{"compound": "α-GaN", "system": "O_{N}–Li_{Ga} pair, in its lowest form at each charge", "method": "HSEsol", "remark": "not checked against measurements", "algebraically smallest eigenvalue of P_ij, the elastic dipole tensor, in the 0 charge state (positive if the crystal expands) [eV]": -1.1, "second-largest principal component of the elastic dipole tensor for charge state 0 (positive if the defect expands the lattice) [eV]": 3.2, "elastic dipole tensor, max. principal value (q = 0, > 0 for expansion) [eV]": 3.8}
{"compound": "monoclinic HfO2", "system": "H_{i}–Si_{Hf} pair, in its lowest form at each charge", "method": "HSE06", "remark": "not checked against measurements", "lowest of the three principal elastic dipole components, charge +1, Fermi level pinned to the VBM (positive = lattice dilation) [eV]": -2.8, "median eigenvalue of P_ij for q = +1 and E_F = E_v (positive = lattice expansion) [eV]": 7.0, "largest eigenvalue of the defect force-dipole tensor at charge +1, with the Fermi level at the valence band edge (positive when the defect expands the lattice) [eV]": 13.2}
{"compound": "β-Ga2O3", "space_group": "C2/m", "system": "V_{O}–F_{O} pair, in its lowest form at each charge", "method": "DD-r2SCAN", "remark": "not checked against measurements", "lowest of the three principal elastic dipole components, charge +1, Fermi level pinned to the VBM (positive = lattice dilation) [eV]": -10.2, "median eigenvalue of P_ij for q = +1 and E_F = E_v (positive = lattice expansion) [eV]": -0.5, "largest eigenvalue of the defect force-dipole tensor at charge +1, with the Fermi level at the valence band edge (positive when the defect expands the lattice) [eV]": 2.1}
{"compound": "zincblende SiC", "system": "Cr_{Si}, in its lowest form at each charge", "method": "HSE06", "remark": "not checked against measurements", "lowest of the three principal elastic dipole components, charge +1, Fermi level pinned to the VBM (positive = lattice dilation) [eV]": 0.8, "median eigenvalue of P_ij for q = +1 and E_F = E_v (positive = lattice expansion) [eV]": 0.8, "largest eigenvalue of the defect force-dipole tensor at charge +1, with the Fermi level at the valence band edge (positive when the defect expands the lattice) [eV]": 2.4}